We ran SCAN+rVV10 on a sulfur-on-arsenic substitution (S_As) (next to 3 As and 1 Fe) in FeAs4 (C2/m) (1 out of 24) (remark: doubtful: it includes the strain energy of another functional's geometry) and found that its energy of substitution is 0.60 eV.

We ran DFT (r2SCAN) on the (010) BaPdO3 surface (C2/m) (5.6 Å thick film) and found that its surface energy is 0.77 J m⁻².

When a phosphorus-on-zinc substitution (P_Zn) in ZnMoO4 (zinc molybdenum oxide) (P2/c) (1 out of 4) is calculated with DFT (PBEsol) (remark: doubtful: it relaxed to a cell whose proportions differ from the given one's by over 8%), the energy of substitution is 1.67 eV.

We ran DFT (PBEsol) on Sr2Cu2CoO2S2 (I4/mmm) and found that its ΔE_f is -1.40 eV per atom.

We ran hybrid DFT (HSE06) on the (100) GaAl2N3 surface (C2/m) (6.2 Å thick film) and found that its surface energy is 1.22 J m⁻².

When the (100) surface of EuC2 (I4/mmm) (3.8 Å film) is calculated with HISS, the magnetic moment per atom is 2.33 μB per atom.

We ran DFT (r2SCAN) on an oxygen-on-nitrogen substitution (O_N) in YZr4N4 (I4/m) (1 out of 16) and found that its density of electronic states g(E) within roughly 0.4 eV on either side of the Fermi level is 0.343 states/eV per atom.

When a phosphorus-on-sulfur substitution (P_S) (6-fold site) in Ca3Sc3ZnS8 (R-3m) (1 out of 16) is calculated with DFT (r2SCAN), the energy of substitution is 1.26 eV.

When the (100) surface of CoCu4Al5 (C2/m) (15.0 Å film) is calculated with DFT (PBEsol), the surface energy is 1.84 J m⁻².

When the (100) Na2BaSiSe4 surface (I-42m) (11.1 Å thick film) is calculated with AM05, the EA is 2.94 eV.

We ran hybrid DFT (HSE06) on an arsenic-on-palladium substitution (As_Pd) in TaPd (P4/nmm) (1 out of 16) and found that its density of electronic states g(E) within roughly 0.4 eV on either side of the Fermi level is 0.445 states/eV per atom.

When KNaMnH6 (F-43m) is calculated with SevenNet-0 (machine-learned potential), the ω_max(Γ) of the simulation cell is 1895 1/cm.

We ran r2SCAN+SOC on Mg4Pd3In (P4/mmm) and found that its density of electronic states g(E) within roughly 0.4 eV on either side of the Fermi level is 0.331 states/eV per atom.

When Cs2FeF6 (P-3m1) is calculated with DFT (PBEsol), the magnetic moment per atom is 0.44 μB per atom.

When Pt3Al (P4/mbm) is calculated with DFT (r2SCAN), the density of electronic states g(E) within roughly 0.4 eV on either side of the Fermi level is 0.507 states/eV per atom.

When a neutral nitrogen vacancy (V_N) (next to 2 Mo and 4 Nb) in NbMoN2 (Pmma) (32-atom simulation cell) is calculated with DFT (r2SCAN), the average outward displacement of the defect's nearest neighbors is 0.026 Å and the maximum host-atom displacement is 0.053 Å.

We ran PBEsol+D3(BJ) on SrLaGe4 (I-4m2) and found that its density of electronic states g(E) within roughly 0.2 eV on either side of the Fermi level is 0.412 states/eV per atom.

We ran DFT (LDA) on NaCl-type lanthanum monoselenide and found that its density of electronic states g(E) within roughly 0.4 eV on either side of the Fermi level is 0.604 states/eV per atom.

We ran mBEEF on NiAgCu3 (Cm) and found that its density of electronic states g(E) within roughly 0.4 eV on either side of the Fermi level is 0.488 states/eV per atom, its spin polarisation of the electronic states near the Fermi level is -34.38 % and its largest local spin magnetic moment μ_spin is 0.548 μ_B.

We ran BEEF-vdW on Bi substituting for Ti in anatase TiO2 (I41/amd) (1 in 10) and found that its energy of substitution is 7.39 eV.

We ran DFT (PBEsol) on Te substituting for Sc in zircon-type ScVO4 (I41/amd) (1 in 8) and found that its calculated energy gap between occupied and unoccupied states is 0.000 eV.

We ran AM05 on the (110) K2NaCrH6 surface (Fm-3m) (11.4 Å thick film) (remark: doubtful: it includes the strain energy of another functional's geometry) and found that its surface energy is 0.44 J m⁻².

When the (111) Ni6BSn2 surface (Fm-3m) (4.3 Å thick film) is calculated with r2SCAN+rVV10, the surface energy is 1.68 J m⁻².

We ran SevenNet-0 (machine-learned potential) on Zn3CdGe4N8 (P1) and found that its V/N is 12.2 Å³ per atom.